C₃V₄Zr in P6₃/mmc, at 5 GPa | r2SCAN | V/N 11 Å^3/atom
ordered AlAs₀.₅Sb₀.₅ in R3m | LDA | B0 63 GPa
Si₄TaTi₂V in Pmmm, +0.75% strain applied along the [010] axis | LDA+SOC | N(E) within ~0.2 eV of EF 0.548 states/eV per atom
ordered GaTe₀.₅Se₀.₂₅S₀.₂₅ in P3m1 | PBE+D3 (remark: doubtful: it includes the strain energy of another functional's geometry) | ΔEf -0.5 eV per atom
NbO₅Ta in Pm, +3% strain applied along the [001] axis | PBE | V/N 14 Å^3/atom
CNRuTa in R3m, cell parameters taken from TaTiCN | PBEsol | mean nearest-neighbour distance 2.029 Å | average Ru-site bond length (6 nearest neighbors) 2.207 Å
In₂N₅Sc₂Y in Imm2 | SevenNet-0 (machine-learned potential) | modulus of rigidity (Hill average) 85.38 GPa | Hill-averaged Young's modulus 220.1 GPa | Poisson's ratio (Voigt–Reuss–Hill average) 0.289 | polycrystalline longitudinal elastic wave velocity vl 6.809 km s⁻¹ | polycrystalline shear wave velocity 3.711 km s⁻¹ | Debye temperature from elastic wave velocities 526.6 K
ordered Hf₀.₂₅Zr₀.₅Ti₀.₂₅O₂ in C222, -3% strain applied along the [100] axis | r2SCAN | calculated energy gap 3.5 eV
CoFe₂Pd in P4/mmm | EAM (force field) | V/N 12 Å^3/atom
ordered In₀.₅Sc₀.₅N in P3m1 | PBEsol | average electron effective mass 0.55 m₀
ordered SnS₁.₅Se₀.₅ in P3m1 | PBE+D3(BJ) | second-order elastic constant C33 31.50 GPa | second-order elastic constant C44 11.48 GPa | Poisson's ratio (Voigt–Reuss–Hill average) 0.241
YInSi2O7 in C2, -3% uniaxial strain along [001] | PBE | lattice parameter along the a axis 6.872 Å | length of lattice vector b 8.992 Å | lattice parameter c 4.620 Å | mass per unit volume 4.417 g cm⁻³ | mean nearest-neighbour distance 1.743 Å | minimum distance from In to its nearest neighbors 2.184 Å